Experiment gives AlN (wurtzite, P63mc) an electron affinity of 1.9 eV (298 K). rock salt AlN(001) surface (8.1 Å thin film) was studied in LDA, where its electron affinity equals 1.3 eV.

The (001) surface of PbCl2-type ThS2 (space group Pnma) (4.3 Å film) was studied in LDA, where its electron affinity equals 4.0 eV.

Within vdW-DF-C09, a 2D sheet of monoclinic platinum nickel oxide PtNiO4 (space group C2/m) (1L) is found to have an electron affinity of 6.9 eV.

The (11-20) surface of In5P3As2 (space group R3m) (8.4 Å film) was studied in PBEsol, where its electron affinity equals 4.0 eV.

As measured, BeO (P63mc) has an electron affinity of 1.5 eV. The (10-10) surface of wurtzite BeO (space group P63mc) (9.3 Å film) was studied in PBEsol, where its electron affinity equals 1.4 eV.

The (001) surface of Ga2PAs (space group C2/m) (6.7 Å film) was studied in LDA, where its electron affinity equals 4.5 eV.

Within PBE+D2, a sheet of InGaS2 (space group P3m1) (1 layer) (remark: doubtful) is found to have an electron affinity of 4.2 eV.

Within PBE, the (100) surface of Sr2TiSnO6 (space group I4/m) (5.7 Å film) is found to have an electron affinity of 2.5 eV.

Within PBEsol, the (11-20) surface of InAlPSb (space group R3m) (8.5 Å film) is found to have an electron affinity of 4.1 eV.

Within r²SCAN, rhombohedral magnesium tin arsenide MgSnAs2(11-20) surface (space group R3m) (6.4 Å thin film) is found to have an electron affinity of 5.1 eV.

Within HSE06, a (010) thin film of cadmium mercury telluride CdHg2Te3 (~14 Å slab cut parallel to the {110} planes of the cubic parent structure) is found to have an electron affinity of 4.2 eV.

Experiment gives ZrO2 (phase not stated) an electron affinity of 2.4 eV. Within PBEsol, tetragonal ZrO2(100) surface (10.8 Å thin film) is found to have an electron affinity of 2.4 eV.

monoclinic cesium indium arsenide Cs6InAs3(010) surface (space group P2_1/m) (12.9 Å thin film) was studied in HSE06@PBE, where its electron affinity equals 1.5 eV.

Within PBE+D3, tetragonal ordered Mg0.5Zn0.5O(110) surface (space group P4/mmm) (6.4 Å thin film) is found to have an electron affinity of 3.3 eV.

Within revPBE, a 2D sheet of TiPt2S2Se4 (remark: doubtful) is found to have an electron affinity of 4.8 eV.

Within LAK, monoclinic magnesium tin oxide MgSn2O3(010) surface (space group P2_1/m) (8.0 Å thin film) is found to have an electron affinity of 3.1 eV.

In the lab, AlAs (F-43m) shows an electron affinity of 3.5 eV (approximate value). Within PBE+D3(BJ)-ATM, WZ AlAs(11-20) surface (10.0 Å thin film) is found to have an electron affinity of 3.9 eV.

HP3-SiS2(110) surface (11.4 Å thin film) was studied in TPSS, where its electron affinity equals 4.2 eV.

Within PBEsol, orthorhombic silver copper oxide AgCu3O2(110) surface (space group Cmce) (4.4 Å thin film) (remark: doubtful: the cells may differ in a second way, such as a distortion that only some of them made, so their differences needn't come from the stated change) is found to have an electron affinity of 4.5 eV.

orthorhombic mercury zinc telluride Hg2ZnTe3(010) surface (space group Imm2) (6.9 Å thin film) was studied in r²SCAN+rVV10, where its electron affinity equals 3.9 eV.

rhombohedral KO3Br(11-20) surface (space group R3m) (8.9 Å thin film) was studied in WC, where its electron affinity equals 2.4 eV.

Au on the Hg site in a sheet of HgSO4 (1-in-4 replacement) was studied in HSE06@PBE, where its electron affinity equals 6.2 eV.

A 2D sheet of CdI2-type HfS2 (5-layer) was studied in LDA, where its electron affinity equals 5.6 eV.

monoclinic TiSiO4(100) surface (space group C2/m) (4.4 Å thin film) was studied in PBEsol, where its electron affinity equals 4.3 eV.